* glassy InGaZnO<sub>4</sub>, Zn atom (bonded to 5 O; 3.63 Å from the defect) at an O vacancy holding one H (charge +1; as H on metal; the missing O was bonded to 3 In and 1 Ga; nearest metals In at 2.1 Å, In at 2.2 Å, Ga at 2.3 Å, In at 2.3 Å and Ga at 3.3 Å): DFT (r2SCAN) (remark: not checked against measurements; a learned potential made the glass; without the cell's charged background, about 0.2 eV higher per unit of positive charge; with the core hole its sign may differ) initial-state Zn 1s binding-energy shift (relative to its element's mean in the defect-free film) 0.10 eV, initial-state Zn 1s binding-energy shift (relative to the same atom without the defect) 0.17 eV
* amorphous InZnO_x (In/Zn = 1/3), Zn atom (bonded to 3 O; to 4 O without the defect; 2.82 Å from the defect) at an O vacancy holding one H (charge -1; as H on metal; the missing O was bonded to 4 Zn; nearest metals Zn at 1.3 Å, Zn at 1.7 Å, Zn at 1.7 Å, Zn at 2.8 Å and In at 3.3 Å): DFT (r2SCAN) (remark: not checked against measurements; a learned potential made the glass; it may ionize in a larger cell; metals trap two of the electrons, and in HSE06 such forms are almost never as stable as charge +1; includes a lasting rearrangement of the glass; without the cell's charged background, about 0.2 eV higher per unit of positive charge; with the core hole its sign may differ) initial-state Zn 1s binding-energy shift (relative to its element's mean in the defect-free film) 0.20 eV, initial-state Zn 1s binding-energy shift (relative to the same atom without the defect) 0.50 eV
* amorphous indium gallium zinc oxide with an atomic ratio of In:Ga:Zn = 1:1:4, Zn atom (bonded to 5 O; 3.61 Å from the defect) at an O vacancy (charge 0; the missing O was bonded to 1 In, 1 Ga and 1 Zn; nearest metals Ga at 1.4 Å, In at 1.8 Å, Zn at 2.5 Å, In at 3.5 Å and In at 3.5 Å): DFT (r2SCAN) (remark: not checked against measurements; a learned potential made the glass; with the core hole its sign may differ) initial-state Zn 1s binding-energy shift (relative to its element's mean in the defect-free film) -0.22 eV, initial-state Zn 1s binding-energy shift (relative to the same atom without the defect) -0.05 eV
* amorphous indium gallium zinc oxide with an atomic ratio of In:Ga:Zn = 1:3:6, Zn atom (bonded to 4 O; 2.56 Å from the defect) at an O vacancy (charge 0; the missing O was bonded to 1 Ga and 2 Zn; nearest metals Ga at 1.5 Å, Zn at 1.6 Å, Zn at 2.6 Å, Ga at 2.9 Å and Zn at 3.7 Å): DFT (r2SCAN) (remark: not checked against measurements; a learned potential made the glass; includes a lasting rearrangement of the glass; with the core hole its sign may differ) initial-state Zn 1s binding-energy shift (relative to its element's mean in the defect-free film) 0.43 eV, initial-state Zn 1s binding-energy shift (relative to the same atom without the defect) 0.44 eV
* amorphous indium gallium zinc oxide with an atomic ratio of In:Ga:Zn = 5:1:6, Zn atom (neighbours O at 1.91, 1.93, 1.97 and 2.33 Å; nearest metal Zn at 2.84 Å; 2.9 Å from the defect) at interstitial H (charge +1; as a hydroxyl; nearest metals Zn at 2.6 Å, In at 2.7 Å, In at 2.7 Å, In at 2.9 Å and Zn at 2.9 Å): DFT (r2SCAN) (remark: not checked against measurements; a learned potential made the glass; without the cell's charged background, about 0.2 eV higher per unit of positive charge; with the core hole its sign may differ) initial-state Zn 1s binding-energy shift (relative to its element's mean in the defect-free film) 0.27 eV, initial-state Zn 1s binding-energy shift (relative to the same atom without the defect) -0.34 eV